formula	space group	functional	remark	electron effective mass [m_e]
Cu₂MgS₃SeSi	No. 8	MS0	-	0.25
IrKSe₂	No. 164	TM	-	0.36
CdCsKS₂	No. 156	HLE17	-	0.36
Hg₃S₅SnZn	No. 160	HSE12s+SOC	-	0.14
Ca₂Cl₆CsNa	No. 146	SCAN	-	0.45
CdHgS₄Zn₂	No. 121	EV93	-	0.18
Cs₂H₆Pd	No. 225	LDA	-	1.02
HgS₂Se₂Zn₃	No. 5	GGA-PBEsol	-	0.09
Cu₂GeMgTe₄	No. 121	LMBJ	-	0.35
Ge₂N₈SiSn₃	No. 160	r²SCAN	-	0.22
Be₂N₃SbSi₂	No. 5	HSE	-	0.67
LiNa₂S₂Se₂V	No. 3	vdW-DF2	-	2.34
Be₂CdS₄Zn	No. 7	TASK	-	0.41
O₂Sc₂Se	No. 164	LDA	-	0.75
Cd₂Hg₂S₅Zn	No. 160	r²SCAN	-	0.09
CaCsF₆Sc	No. 174	LDA	doubtful	7.42
AuCsF₆Zr	No. 5	GGA-PBEsol	-	0.98
InSiTe3	C2/m	rVV10	doubtful	0.07
CaINSr	No. 186	v2-sregTM	-	0.71
AlAsBN	No. 38	AK13	-	0.68
BiF₄Fr₂H₂Rb	No. 139	HSE12	-	0.77
BrCl₂IN₂	No. 2	TASK	doubtful	2.58
Cd₂Pb₂SSe₂Te	No. 38	PBEsol+D3	-	0.59
La₃S₃SeTe₂Tl₃	No. 8	r²SCAN	-	0.96